Relaxed structures from a DFT study of Cr on Al's site in AlN (P63mc)

They can include metastable forms and reference structures, such as a clean host or a free molecule. Learned potentials proposed many of the starting structures, and made any amorphous part.

A periodic cell (Al79CrN80, charge -2, net moment 5 μB), relaxed in HSE06:
160
Lattice="-12.4285 0 0 6.2142 -5.3817 9.9579 -1.5536 13.4542 0" pbc="T T T"
Al -12.414 1.782 0.005
Al -9.335 1.781 0.004
Al -9.319 7.164 0
Al -10.879 9.882 0
Al -1.549 9.883 0
Al -9.344 12.551 0.003
Al -6.214 12.562 0.006
Al -3.085 12.552 0.003
Cr -12.426 12.562 0.118
N -7.759 -0.899 1.916
N -4.66 -0.893 1.908
N -1.562 -0.898 1.917
N -9.317 1.805 1.917
N -6.215 1.791 1.899
N -3.106 1.794 1.902
N -0.004 1.807 1.921
N -10.876 4.486 1.903
N -7.76 4.486 1.897
N -4.66 4.48 1.891
N -1.559 4.489 1.901
N -9.319 7.166 1.9
N -6.211 7.176 1.89
N -3.111 7.168 1.896
N 0 7.176 1.901
N -10.869 9.856 1.912
N -7.767 9.866 1.898
N -4.661 9.869 1.898
N -1.559 9.857 1.912
N -10.875 -0.897 2.246
Al -10.875 0.902 2.519
Al -7.777 0.891 2.491
Al -4.66 0.897 2.489
Al -1.545 0.892 2.493
Al -9.319 3.59 2.486
Al -6.214 3.582 2.48
Al -3.106 3.586 2.485
Al -0.003 3.591 2.493
Al -10.877 6.278 2.487
Al -7.763 6.278 2.481
Al -4.662 6.275 2.48
Al -1.554 6.281 2.486
Al -9.322 8.967 2.481
Al -6.213 8.972 2.478
Al -3.107 8.968 2.48
Al 0 8.979 2.49
Al -10.872 11.657 2.518
Al -7.768 11.663 2.489
Al -4.661 11.664 2.489
Al -1.557 11.657 2.518
N -9.282 -1.818 4.436
N -6.206 -1.793 4.389
N -3.115 -1.792 4.389
N -0.04 -1.817 4.437
N -7.767 0.898 4.398
N -4.66 0.897 4.393
N -1.555 0.899 4.401
N 1.553 0.945 4.439
N -9.319 3.599 4.388
N -6.213 3.582 4.374
N -3.105 3.587 4.384
N -0.005 3.602 4.399
N -7.764 6.277 4.374
N -4.661 6.273 4.373
N -1.554 6.279 4.384
N 1.551 6.279 4.385
N -9.318 8.962 4.377
N -6.213 8.969 4.373
N -3.112 8.962 4.376
N 0 8.967 4.396
Al 1.553 -0.898 4.895
Al -7.757 -0.901 4.993
Al -4.661 -0.901 4.985
Al -1.565 -0.9 4.993
Al -9.317 1.807 4.992
Al -6.215 1.793 4.981
Al -3.108 1.795 4.983
Al -0.004 1.807 4.993
Al -7.762 4.486 4.971
Al -4.664 4.481 4.97
Al -1.559 4.492 4.986
Al 1.556 4.489 4.985
Al -9.318 7.175 4.97
Al -6.213 7.177 4.974
Al -3.11 7.176 4.97
Al 0 7.175 4.983
Al -7.769 9.864 4.97
Al -4.659 9.865 4.97
Al -1.562 9.855 4.989
Al 1.562 9.855 4.99
N 1.554 -0.896 6.85
N -6.227 -3.586 6.852
N -3.093 -3.585 6.852
N 0.002 -3.598 6.887
N 3.106 -3.597 6.888
N -7.759 -0.894 6.891
N -4.66 -0.903 6.887
N -1.561 -0.892 6.891
N -6.211 1.789 6.879
N -3.11 1.794 6.882
N -0.008 1.804 6.893
N 3.116 1.8 6.89
N -7.76 4.472 6.852
N -4.664 4.47 6.85
N -1.56 4.489 6.886
N 1.558 4.489 6.886
N -9.328 7.182 6.852
N -6.213 7.176 6.853
N -3.1 7.183 6.851
N 0 7.171 6.88
Al 0.005 -1.793 7.447
Al 3.102 -1.793 7.448
Al 1.555 0.892 7.447
Al -6.213 -1.809 7.485
Al -3.108 -1.809 7.485
Al -7.764 0.898 7.475
Al -4.661 0.891 7.474
Al -1.557 0.899 7.475
Al -6.213 3.592 7.468
Al -3.119 3.594 7.483
Al -0.001 3.599 7.477
Al 3.12 3.598 7.484
Al -7.769 6.276 7.477
Al -4.657 6.275 7.475
Al -1.565 6.288 7.483
Al 1.564 6.288 7.483
Al -6.214 8.974 7.476
Al -3.114 8.964 7.47
Al 0 8.964 7.475
Al 3.115 8.964 7.471
N -4.661 -4.277 9.286
N -4.487 6.173 9.285
N 4.488 6.176 9.286
N -1.546 -4.479 9.366
N 1.554 -4.479 9.374
N 4.652 -4.477 9.368
N -6.236 -1.774 9.38
N -3.086 -1.773 9.38
N 0.005 -1.794 9.359
N 3.102 -1.791 9.36
N -4.661 0.888 9.373
N -1.545 0.898 9.372
N 1.549 0.889 9.357
N 4.657 0.898 9.373
N -6.214 3.571 9.363
N -3.098 3.555 9.377
N 0.001 3.596 9.373
N 3.097 3.561 9.378
N -1.532 6.29 9.378
N 1.533 6.293 9.377
Al 1.552 -0.9 9.945
Al 0.004 1.8 9.946
Al -0.005 -3.59 9.951
Al 3.112 -3.588 9.952
Al -4.662 -0.914 9.955
Al -1.544 -0.896 9.952
Al 4.654 -0.894 9.955
Al -6.214 1.794 9.956
Al 3.101 1.788 9.951
Al -1.565 4.495 9.951
Al 1.564 4.499 9.951

A periodic cell (Al79CrN80, charge -1, net moment 4 μB), relaxed in HSE06:
160
Lattice="-12.4285 0 0 6.2142 -5.3817 9.9579 -1.5536 13.4542 0" pbc="T T T"
Al -12.43 1.809 -0.001
Al -7.757 4.492 0.002
Al -1.562 4.493 0
Al -9.315 7.162 0.003
Al -3.116 7.167 0.002
Al -6.215 12.562 0.005
N -7.761 -0.897 1.907
N -4.66 -0.893 1.906
N -1.56 -0.896 1.907
N -9.316 1.802 1.907
N -6.213 1.793 1.9
N -3.108 1.795 1.901
N -0.005 1.803 1.908
N -10.876 4.485 1.9
N -7.762 4.488 1.905
N -4.661 4.485 1.901
N -1.557 4.488 1.902
N -9.317 7.168 1.905
N -6.212 7.176 1.9
N -3.112 7.17 1.904
N -0.001 7.174 1.9
N -10.871 9.858 1.905
N -7.766 9.865 1.902
N -4.662 9.867 1.902
N -1.557 9.858 1.904
N -10.874 -0.896 2.018
Al -10.875 0.899 2.492
Al -7.772 0.895 2.487
Al -4.661 0.898 2.49
Al -1.55 0.896 2.488
Al -9.321 3.59 2.487
Al -6.214 3.585 2.488
Al -3.106 3.587 2.489
Al -0.002 3.59 2.49
Al -10.876 6.277 2.487
Al -7.763 6.28 2.496
Al -4.664 6.278 2.495
Al -1.554 6.28 2.489
Al -9.321 8.968 2.485
Al -6.214 8.969 2.491
Al -3.107 8.969 2.485
Al 0 8.973 2.487
Al -10.875 11.66 2.491
Al -7.768 11.662 2.488
Al -4.661 11.663 2.489
Al -1.553 11.66 2.491
N -9.31 -1.801 4.403
N -6.211 -1.792 4.389
N -3.11 -1.792 4.389
N -0.012 -1.8 4.403
N -7.768 0.898 4.392
N -4.66 0.898 4.392
N -1.554 0.899 4.392
N 1.553 0.912 4.404
N -9.322 3.593 4.388
N -6.214 3.584 4.384
N -3.105 3.587 4.387
N -0.002 3.594 4.394
N -7.763 6.281 4.397
N -4.665 6.278 4.396
N -1.553 6.279 4.387
N 1.552 6.278 4.386
N -9.321 8.968 4.383
N -6.214 8.966 4.394
N -3.108 8.968 4.383
N 0 8.969 4.39
Al -7.766 -0.898 4.98
Al -4.661 -0.898 4.981
Al -1.555 -0.897 4.98
Al 1.553 -0.897 4.956
Al -9.321 1.798 4.98
Al -6.215 1.792 4.98
Al -3.106 1.794 4.98
Al -0.001 1.798 4.981
Al -7.767 4.482 4.975
Al -4.661 4.48 4.976
Al -1.555 4.488 4.983
Al 1.554 4.487 4.982
Al -9.324 7.177 4.974
Al -6.214 7.177 5.007
Al -3.106 7.178 4.975
Al 0 7.176 4.979
Al -7.771 9.868 4.974
Al -4.657 9.868 4.974
Al -1.556 9.864 4.98
Al 1.555 9.864 4.98
N -6.226 -3.58 6.863
N -3.095 -3.58 6.863
N 0.002 -3.59 6.88
N 3.105 -3.589 6.88
N -7.768 -0.893 6.88
N -4.66 -0.899 6.883
N -1.552 -0.893 6.88
N 1.553 -0.897 6.87
N -6.213 1.789 6.88
N -3.106 1.79 6.879
N -0.002 1.798 6.883
N 3.107 1.794 6.88
N -7.767 4.47 6.863
N -4.66 4.469 6.864
N -1.556 4.486 6.883
N 1.555 4.487 6.882
N -9.332 7.181 6.862
N -6.214 7.176 6.921
N -3.097 7.181 6.863
N 0 7.176 6.876
Al -6.218 -1.794 7.475
Al -3.103 -1.794 7.476
Al 0.002 -1.794 7.462
Al 3.105 -1.793 7.462
Al -7.769 0.898 7.47
Al -4.66 0.895 7.472
Al -1.552 0.897 7.471
Al 1.553 0.895 7.462
Al -6.214 3.588 7.469
Al -3.109 3.584 7.477
Al 0 3.592 7.473
Al 3.109 3.586 7.477
Al -7.793 6.263 7.476
Al -4.635 6.262 7.476
Al -1.554 6.283 7.477
Al 1.554 6.284 7.476
Al -6.214 9.002 7.476
Al -3.109 8.968 7.469
Al 0 8.968 7.469
Al 3.109 8.969 7.469
N -4.662 -4.301 9.322
N -4.509 6.186 9.322
N 4.508 6.188 9.321
N -1.548 -4.48 9.367
N 1.554 -4.48 9.37
N 4.654 -4.479 9.367
N -6.234 -1.766 9.372
N -3.087 -1.765 9.373
N 0.003 -1.794 9.367
N 3.103 -1.79 9.367
N -4.66 0.895 9.371
N -1.543 0.897 9.37
N 1.548 0.889 9.366
N 4.654 0.901 9.371
N -6.215 3.578 9.366
N -3.092 3.556 9.374
N 0.001 3.589 9.371
N 3.09 3.559 9.373
N -1.53 6.283 9.373
N 1.529 6.284 9.373
Cr -6.213 7.181 9.95
Al -3.107 -3.573 9.957
Al -0.002 -3.588 9.955
Al 3.108 -3.586 9.955
Al -4.662 -0.903 9.954
Al 1.552 -0.899 9.956
Al -6.215 1.793 9.956
Al 0.003 1.798 9.956
Al -4.65 4.475 9.955
Al -1.556 4.488 9.955
Al 1.556 4.49 9.955
Al 4.649 4.477 9.955
Al -3.101 7.169 9.957
Al 3.1 7.17 9.956

A periodic cell (Al79CrN80, net moment 3 μB), relaxed in HSE06:
160
Lattice="-12.4285 0 0 6.2142 -5.3817 9.9579 -1.5536 13.4542 0" pbc="T T T"
Al -12.417 1.807 0.004
Al -9.32 1.791 0.003
Al -6.219 1.8 0.002
Al -10.873 4.487 0.003
Al -7.776 4.472 0.004
Al -4.662 4.477 0.001
Al -1.55 4.482 0.003
Al -6.227 7.139 0.008
Al -12.431 7.175 0.001
Al -9.324 7.171 0.001
Al -3.111 7.159 0.003
Al -10.879 9.867 0.001
Al -7.786 9.857 0.003
Al -1.548 9.873 0.002
Al -12.422 12.559 -0.001
Al -9.317 12.556 -0.001
Al -6.217 12.588 0.004
Al -3.084 12.592 0.007
N -10.872 -0.897 1.9
N -7.766 -0.898 1.9
N -4.662 -0.889 1.902
N -1.545 -0.887 1.905
N -9.32 1.793 1.905
N -6.215 1.794 1.902
N -3.106 1.795 1.901
N 0.005 1.799 1.906
N -10.874 4.485 1.906
N -7.772 4.479 1.907
N -4.661 4.481 1.902
N -1.551 4.483 1.905
N -9.323 7.174 1.904
N -6.218 7.163 1.906
N -3.109 7.171 1.902
N 0 7.175 1.904
N -10.877 9.867 1.901
N -7.772 9.865 1.9
N -4.669 9.873 1.903
N -1.554 9.868 1.9
Al -10.873 0.896 2.491
Al -7.767 0.896 2.49
Al -4.661 0.902 2.492
Al -1.551 0.904 2.492
Al -9.325 3.586 2.498
Al -6.215 3.587 2.492
Al -3.107 3.587 2.491
Al 0.003 3.591 2.498
Al -10.876 6.278 2.495
Al -7.772 6.273 2.493
Al -4.662 6.275 2.493
Al -1.554 6.278 2.491
Al -9.324 8.969 2.49
Al -6.22 8.961 2.481
Al -3.109 8.968 2.478
Al -0.001 8.97 2.49
Al -10.873 11.66 2.49
Al -7.766 11.661 2.489
Al -4.657 11.672 2.481
Al -1.552 11.662 2.49
N -9.32 -1.794 4.39
N -6.213 -1.793 4.388
N -3.107 -1.792 4.384
N 0.001 -1.793 4.39
N -7.767 0.896 4.39
N -4.661 0.899 4.392
N -1.555 0.899 4.391
N 1.554 0.894 4.389
N -9.327 3.589 4.403
N -6.215 3.587 4.392
N -3.108 3.588 4.391
N 0.002 3.59 4.402
N -7.768 6.278 4.391
N -4.66 6.277 4.392
N -1.554 6.279 4.391
N 1.553 6.278 4.4
N -9.321 8.972 4.389
N -6.214 8.969 4.384
N -3.109 8.97 4.383
N 0 8.971 4.389
Al -7.766 -0.898 4.979
Al -4.659 -0.896 4.977
Al -1.554 -0.897 4.976
Al 1.554 -0.9 4.98
Al -9.322 1.789 4.978
Al -6.215 1.793 4.981
Al -3.107 1.794 4.982
Al 0 1.789 4.977
Al -7.766 4.486 4.98
Al -4.661 4.484 4.98
Al -1.557 4.486 4.98
Al 1.551 4.487 4.998
Al -9.318 7.179 4.977
Al -6.213 7.176 4.977
Al -3.108 7.177 4.978
Al -0.003 7.179 4.978
Al -7.766 9.867 4.976
Al -4.661 9.867 4.973
Al -1.556 9.867 4.976
Al 1.554 9.867 4.979
N -6.209 -3.585 6.876
N -3.106 -3.589 6.875
N -0.002 -3.587 6.876
N 3.109 -3.588 6.88
N -7.766 -0.899 6.879
N -4.659 -0.896 6.878
N -1.555 -0.901 6.876
N 1.554 -0.902 6.879
N -6.216 1.793 6.882
N -3.107 1.793 6.882
N -0.001 1.78 6.873
N 3.106 1.786 6.876
N -7.765 4.487 6.878
N -4.662 4.484 6.88
N -1.558 4.484 6.88
N 1.548 4.49 6.923
N -9.31 7.184 6.872
N -6.211 7.176 6.878
N -3.105 7.175 6.88
N -0.003 7.182 6.877
Al -6.211 -1.792 7.469
Al -3.108 -1.797 7.468
Al -0.002 -1.795 7.468
Al 3.109 -1.794 7.47
Al -7.768 0.893 7.471
Al -4.661 0.896 7.47
Al -1.557 0.889 7.471
Al 1.552 0.89 7.469
Al -6.214 3.588 7.47
Al -3.112 3.586 7.47
Al -0.019 3.567 7.464
Al 3.119 3.577 7.46
Al -7.765 6.282 7.468
Al -4.659 6.279 7.467
Al -1.551 6.278 7.469
Al 1.56 6.311 7.465
Al -6.212 8.97 7.467
Al -3.107 8.969 7.467
Al -0.002 8.976 7.468
Al 3.114 8.977 7.47
N -4.657 -4.484 9.37
N -1.553 -4.486 9.369
N 1.547 -4.463 9.368
N 4.679 -4.456 9.37
N -6.208 -1.787 9.369
N -3.112 -1.801 9.369
N -0.005 -1.793 9.369
N 3.109 -1.792 9.37
N -4.664 0.897 9.371
N -1.569 0.873 9.371
N 1.55 0.885 9.368
N 4.662 0.889 9.372
N -0.071 3.51 9.357
N -6.214 3.588 9.37
N -3.121 3.584 9.369
N 3.149 3.552 9.354
N -7.763 6.285 9.368
N -4.657 6.278 9.368
N -1.544 6.275 9.372
N 1.577 6.4 9.356
Cr 1.536 4.5 9.892
Al 3.112 -3.584 9.957

A periodic cell (Al79CrN80, charge +1, net moment 2 μB), relaxed in HSE06:
160
Lattice="-12.4285 0 0 6.2142 -5.3817 9.9579 -1.5536 13.4542 0" pbc="T T T"
Al -12.426 1.797 0.002
Al -9.322 1.797 0.003
Al -6.217 1.796 0.001
Al -3.107 1.796 0.002
Al -10.875 4.485 0.003
Al -7.769 4.482 0.002
Al -4.661 4.475 0
Al -1.552 4.482 0.001
Al -6.213 7.144 0.011
Al -3.109 7.144 0.011
Al -12.426 7.173 0.003
Al -9.324 7.173 0.003
Al -10.875 9.868 -0.001
Al -7.795 9.884 0.01
Al -1.527 9.884 0.01
Al -12.421 12.563 0.001
Al -9.329 12.563 0.001
Al -6.243 12.572 0.01
Al -3.079 12.572 0.011
N -4.66 9.867 1.847
N -10.875 -0.897 1.9
N -7.767 -0.897 1.9
N -4.663 -0.896 1.898
N -1.551 -0.896 1.899
N -9.321 1.794 1.904
N -6.214 1.793 1.9
N -3.107 1.792 1.901
N 0 1.793 1.902
N -10.875 4.485 1.906
N -7.767 4.485 1.903
N -4.661 4.484 1.9
N -1.553 4.484 1.902
N -9.321 7.176 1.903
N -6.213 7.173 1.899
N -3.107 7.173 1.9
N 0 7.176 1.903
N -10.875 9.867 1.899
N -7.769 9.868 1.899
N -1.551 9.868 1.899
Al -10.874 0.898 2.491
Al -7.768 0.898 2.491
Al -4.662 0.903 2.493
Al -1.553 0.903 2.493
Al -9.321 3.587 2.491
Al -6.214 3.587 2.491
Al -3.107 3.587 2.49
Al 0 3.587 2.491
Al -10.875 6.279 2.491
Al -7.772 6.275 2.493
Al -4.661 6.272 2.496
Al -1.549 6.274 2.493
Al -9.327 8.968 2.493
Al -6.235 8.958 2.488
Al -3.086 8.958 2.488
Al 0.006 8.968 2.493
Al -10.875 11.662 2.491
Al -7.773 11.664 2.497
Al -4.661 11.685 2.488
Al -1.548 11.664 2.497
N -9.321 -1.794 4.39
N -6.214 -1.793 4.391
N -3.107 -1.8 4.377
N -0.001 -1.793 4.391
N -7.767 0.896 4.392
N -4.66 0.895 4.39
N -1.555 0.895 4.391
N 1.553 0.897 4.393
N -9.32 3.588 4.397
N -6.213 3.588 4.392
N -3.108 3.588 4.391
N -0.002 3.588 4.396
N -7.766 6.281 4.392
N -4.661 6.279 4.391
N -1.555 6.281 4.392
N 1.553 6.281 4.396
N -9.32 8.971 4.391
N -6.208 8.974 4.378
N -3.113 8.974 4.377
N -0.001 8.971 4.391
Al -7.768 -0.897 4.981
Al -4.661 -0.897 4.98
Al -1.554 -0.898 4.979
Al 1.555 -0.898 4.98
Al -9.32 1.79 4.975
Al -6.214 1.793 4.979
Al -3.108 1.793 4.98
Al -0.001 1.79 4.976
Al -7.764 4.486 4.975
Al -4.661 4.484 4.979
Al -1.558 4.486 4.975
Al 1.553 4.485 4.966
Al -9.319 7.179 4.976
Al -6.212 7.177 4.978
Al -3.11 7.177 4.978
Al -0.003 7.179 4.976
Al -7.767 9.869 4.979
Al -4.661 9.868 4.986
Al -1.554 9.869 4.979
Al 1.554 9.869 4.98
N -6.212 -3.589 6.878
N -3.107 -3.587 6.879
N -0.002 -3.589 6.878
N 3.107 -3.589 6.88
N -7.767 -0.898 6.881
N -4.659 -0.899 6.878
N -1.555 -0.898 6.879
N 1.553 -0.899 6.88
N -6.213 1.793 6.881
N -3.107 1.794 6.88
N 0 1.793 6.883
N 3.107 1.793 6.883
N -7.767 4.486 6.883
N -4.661 4.486 6.881
N -1.554 4.486 6.883
N 1.554 4.485 6.884
N -9.321 7.175 6.883
N -6.213 7.179 6.878
N -3.108 7.179 6.877
N -0.001 7.176 6.882
Al -0.005 3.585 7.43
Al 3.112 3.585 7.429
Al 1.553 6.284 7.43
Al -6.213 -1.794 7.468
Al -3.108 -1.793 7.472
Al -0.001 -1.795 7.467
Al 3.108 -1.794 7.468
Al -7.764 0.894 7.466
Al -4.66 0.895 7.468
Al -1.558 0.894 7.466
Al 1.554 0.891 7.465
Al -6.211 3.585 7.465
Al -3.11 3.586 7.465
Al -7.763 6.282 7.464
Al -4.661 6.28 7.466
Al -1.559 6.282 7.464
Al -6.213 8.972 7.471
Al -3.108 8.971 7.471
Al -0.001 8.974 7.465
Al 3.108 8.974 7.465
N -4.661 -4.482 9.371
N -1.554 -4.483 9.37
N 1.556 -4.487 9.367
N 4.659 -4.488 9.368
N -6.214 -1.793 9.369
N -3.108 -1.792 9.372
N -0.001 -1.794 9.368
N 3.108 -1.794 9.369
N -4.661 0.897 9.37
N -1.552 0.901 9.369
N 1.553 0.895 9.368
N 4.659 0.901 9.369
N -6.218 3.586 9.368
N -3.103 3.586 9.368
N 0.013 3.596 9.372
N 3.093 3.597 9.372
N -7.765 6.281 9.367
N -4.661 6.278 9.367
N -1.557 6.281 9.367
N 1.553 6.263 9.372
Cr 1.553 4.485 9.921

A periodic cell (Al79CrN80, charge +2, net moment 1 μB), relaxed in HSE06:
160
Lattice="-12.4285 0 0 6.2142 -5.3817 9.9579 -1.5536 13.4542 0" pbc="T T T"
Al -12.475 1.814 0.012
Al -9.271 1.814 0.021
Al -6.201 1.805 0.003
Al -3.12 1.805 0.002
Al -10.872 4.486 0.003
Al -7.765 4.49 0.002
Al -4.66 4.49 0.005
Al -1.556 4.486 0
Al -12.426 7.157 0
Al -9.32 7.173 0
Al -6.215 7.176 0.006
Al -3.107 7.17 0.002
Al -10.881 9.816 0.013
Al -1.545 9.807 0.016
Al -7.765 9.864 0.004
Al -4.664 9.862 0.005
Al -9.279 12.592 0.02
Al -3.154 12.595 0.016
N -10.876 -0.898 1.778
N -7.769 -0.894 1.898
N -4.661 -0.896 1.896
N -1.554 -0.894 1.894
N -9.32 1.791 1.899
N -6.215 1.793 1.901
N -3.105 1.793 1.898
N -0.002 1.793 1.89
N -10.874 4.482 1.901
N -7.769 4.482 1.902
N -4.66 4.484 1.905
N -1.552 4.483 1.898
N -9.323 7.176 1.901
N -6.214 7.176 1.91
N -3.105 7.176 1.902
N 0.001 7.176 1.899
N -10.876 9.865 1.892
N -7.769 9.868 1.903
N -4.658 9.868 1.903
N -1.55 9.865 1.896
Al -10.88 0.947 2.49
Al -7.759 0.903 2.504
Al -4.66 0.899 2.493
Al -1.562 0.905 2.502
Al -9.32 3.598 2.497
Al -6.213 3.589 2.492
Al -3.107 3.589 2.492
Al -0.002 3.599 2.494
Al -10.875 6.277 2.491
Al -7.77 6.277 2.488
Al -4.658 6.276 2.489
Al -1.553 6.276 2.491
Al -9.313 8.961 2.493
Al -6.214 8.97 2.489
Al -3.116 8.961 2.495
Al 0.001 8.957 2.5
Al -10.834 11.632 2.489
Al -1.601 11.634 2.493
Al -7.758 11.658 2.495
Al -4.672 11.658 2.494
N -9.333 -1.787 4.366
N -6.217 -1.791 4.391
N -3.103 -1.792 4.39
N 0.01 -1.787 4.368
N -7.769 0.897 4.392
N -4.66 0.897 4.39
N -1.552 0.897 4.39
N 1.552 0.885 4.367
N -9.323 3.583 4.394
N -6.215 3.587 4.396
N -3.106 3.586 4.392
N 0.001 3.583 4.389
N -7.774 6.277 4.397
N -4.657 6.278 4.397
N -1.552 6.278 4.392
N 1.552 6.278 4.393
N -9.325 8.973 4.393
N -6.215 8.975 4.396
N -3.104 8.973 4.394
N 0 8.97 4.39
Al -6.215 7.175 4.944
Al -7.769 -0.894 4.98
Al -4.66 -0.893 4.98
Al -1.554 -0.892 4.982
Al 1.553 -0.895 4.991
Al -9.321 1.791 4.981
Al -6.212 1.791 4.98
Al -3.108 1.794 4.982
Al -0.002 1.794 4.983
Al -7.77 4.478 4.973
Al -4.658 4.479 4.971
Al -1.552 4.482 4.979
Al 1.551 4.483 4.98
Al -9.329 7.176 4.973
Al -3.1 7.176 4.972
Al -0.001 7.173 4.98
Al -7.772 9.871 4.972
Al -4.657 9.871 4.973
Al -1.549 9.867 4.979
Al 1.548 9.868 4.979
N -6.214 -3.59 6.886
N -3.109 -3.592 6.888
N 0 -3.582 6.876
N 3.105 -3.583 6.875
N -7.77 -0.901 6.877
N -4.659 -0.899 6.879
N -1.551 -0.9 6.878
N 1.554 -0.896 6.878
N -6.215 1.791 6.88
N -3.106 1.794 6.882
N 0.003 1.791 6.878
N 3.105 1.792 6.879
N -7.767 4.487 6.893
N -4.662 4.486 6.887
N -1.552 4.484 6.881
N 1.553 4.484 6.881
N -9.319 7.176 6.892
N -6.218 7.173 6.865
N -3.11 7.176 6.888
N 0 7.177 6.883
Al -7.767 6.279 7.391
Al -4.664 6.279 7.393
Al -6.216 8.966 7.394
Al -6.213 -1.788 7.461
Al -3.107 -1.789 7.464
Al 0.001 -1.79 7.474
Al 3.105 -1.79 7.472
Al -7.77 0.894 7.465
Al -4.658 0.896 7.466
Al -1.552 0.897 7.468
Al 1.552 0.898 7.475
Al -6.213 3.576 7.459
Al -3.101 3.585 7.461
Al 0 3.584 7.468
Al 3.1 3.583 7.464
Al -1.55 6.274 7.462
Al 1.547 6.273 7.463
Al -3.099 8.975 7.461
Al -0.001 8.972 7.465
Al 3.098 8.977 7.458
N -4.643 -4.57 9.379
N -1.548 -4.481 9.366
N 1.554 -4.486 9.366
N 4.658 -4.48 9.362
N -6.205 -1.806 9.365
N -3.112 -1.805 9.368
N 0 -1.79 9.371
N 3.107 -1.791 9.37
N -4.658 0.894 9.368
N -1.555 0.899 9.37
N 1.553 0.901 9.373
N 4.662 0.895 9.367
N -6.211 3.584 9.364
N -3.114 3.603 9.367
N -0.001 3.59 9.372
N 3.113 3.598 9.369
N -7.703 6.318 9.414
N -4.726 6.338 9.38
N -1.565 6.278 9.368
N 1.564 6.277 9.368
Cr -6.221 7.172 9.929
Al -0.001 7.178 9.956

A periodic cell (Al79CrN80, charge +2, net moment 1 μB), relaxed in HSE06:
160
Lattice="-12.4285 0 0 6.2142 -5.3817 9.9579 -1.5536 13.4542 0" pbc="T T T"
Al -12.426 1.797 0.002
Al -9.321 1.799 0.006
Al -6.218 1.795 0.002
Al -3.108 1.795 0.004
Al -10.876 4.484 0.006
Al -7.768 4.481 0.002
Al -4.662 4.466 0.001
Al -1.552 4.48 0
Al -6.207 7.124 0.013
Al -3.116 7.116 0.017
Al -12.425 7.172 0.005
Al -9.325 7.172 0.005
Al -7.81 9.901 0.021
Al -1.506 9.905 0.017
Al -12.415 12.569 0.003
Al -9.335 12.567 0.004
Al -6.264 12.577 0.021
Al -3.061 12.576 0.014
N -4.658 9.865 1.779
N -10.875 -0.898 1.9
N -7.766 -0.898 1.9
N -4.661 -0.901 1.898
N -1.551 -0.899 1.891
N -9.32 1.793 1.905
N -6.213 1.792 1.901
N -3.107 1.791 1.901
N -0.001 1.791 1.902
N -10.875 4.485 1.91
N -7.765 4.485 1.902
N -4.66 4.485 1.899
N -1.555 4.485 1.901
N -9.319 7.177 1.904
N -6.212 7.174 1.892
N -3.109 7.174 1.896
N -0.001 7.177 1.904
N -10.874 9.867 1.897
N -7.765 9.869 1.899
N -1.553 9.87 1.895
Al -10.873 0.898 2.492
Al -7.768 0.898 2.494
Al -4.663 0.907 2.497
Al -1.552 0.908 2.495
Al -9.318 3.585 2.489
Al -6.214 3.585 2.492
Al -3.107 3.586 2.492
Al -0.001 3.586 2.489
Al -10.874 6.279 2.49
Al -7.776 6.27 2.494
Al -4.661 6.266 2.501
Al -1.544 6.27 2.495
Al -6.254 8.941 2.49
Al -3.06 8.942 2.494
Al -9.33 8.967 2.496
Al 0.012 8.967 2.495
Al -10.874 11.662 2.493
Al -7.776 11.666 2.505
Al -4.656 11.71 2.49
Al -1.544 11.668 2.502
N -9.32 -1.795 4.391
N -6.213 -1.794 4.393
N -3.106 -1.806 4.368
N -0.001 -1.794 4.39
N -7.766 0.895 4.395
N -4.659 0.893 4.391
N -1.555 0.892 4.391
N 1.554 0.896 4.396
N -9.316 3.587 4.398
N -6.212 3.587 4.394
N -3.108 3.587 4.393
N -0.004 3.586 4.397
N -7.763 6.282 4.394
N -4.66 6.279 4.39
N -1.556 6.282 4.393
N 1.554 6.284 4.397
N -9.318 8.971 4.392
N -6.203 8.976 4.368
N -3.117 8.976 4.368
N -0.003 8.972 4.391
Al 1.554 4.484 4.944
Al -7.769 -0.898 4.983
Al -4.662 -0.898 4.982
Al -1.552 -0.899 4.982
Al 1.556 -0.9 4.98
Al -9.318 1.788 4.972
Al -6.212 1.791 4.981
Al -3.109 1.792 4.98
Al -0.001 1.786 4.972
Al -7.76 4.485 4.973
Al -4.66 4.482 4.981
Al -1.56 4.485 4.973
Al -9.317 7.18 4.973
Al -6.209 7.177 4.98
Al -3.111 7.176 4.98
Al -0.003 7.18 4.974
Al -7.766 9.87 4.981
Al -4.66 9.868 4.991
Al -1.553 9.87 4.981
Al 1.554 9.87 4.981
N -6.211 -3.591 6.878
N -3.106 -3.587 6.879
N -0.002 -3.592 6.878
N 3.107 -3.59 6.88
N -7.767 -0.898 6.883
N -4.657 -0.9 6.878
N -1.555 -0.899 6.879
N 1.553 -0.901 6.88
N -6.213 1.793 6.882
N -3.107 1.793 6.881
N 0.001 1.794 6.888
N 3.106 1.797 6.893
N -7.77 4.485 6.893
N -4.66 4.486 6.883
N -1.55 4.485 6.889
N 1.557 4.482 6.865
N -9.321 7.172 6.886
N -6.212 7.181 6.876
N -3.107 7.18 6.876
N 0.003 7.172 6.888
Al 0.004 3.587 7.394
Al 3.106 3.588 7.391
Al 1.556 6.274 7.395
Al -6.212 -1.794 7.468
Al -3.108 -1.793 7.476
Al -0.002 -1.797 7.466
Al 3.109 -1.796 7.467
Al -7.76 0.892 7.464
Al -4.659 0.893 7.469
Al -1.56 0.893 7.462
Al 1.553 0.885 7.459
Al -6.208 3.582 7.463
Al -3.11 3.583 7.463
Al -7.758 6.286 7.459
Al -4.66 6.281 7.466
Al -1.561 6.284 7.462
Al -6.212 8.974 7.474
Al -3.108 8.972 7.474
Al 0 8.974 7.464
Al 3.107 8.975 7.462
N -4.661 -4.481 9.371
N -1.555 -4.483 9.371
N 1.559 -4.496 9.368
N 4.652 -4.498 9.366
N -6.216 -1.793 9.37
N -3.107 -1.789 9.374
N -0.001 -1.796 9.368
N 3.108 -1.796 9.369
N -4.661 0.898 9.372
N -1.547 0.911 9.367
N 1.551 0.893 9.365
N 4.655 0.908 9.369
N -6.224 3.587 9.368
N -3.096 3.587 9.369
N 0.064 3.647 9.382
N 3.042 3.629 9.415
N 1.537 6.192 9.378
N -7.765 6.284 9.363
N -4.661 6.277 9.367
N -1.559 6.282 9.366
Cr 1.559 4.48 9.93
Al -4.659 4.487 9.957
